We ran optPBE-vdW on Al1 Ir4(0 0 1) (I4/m) (9.6 Å thick film) and found that its DOS near EF (about ±0.2 eV) is 0.998 states/eV per atom.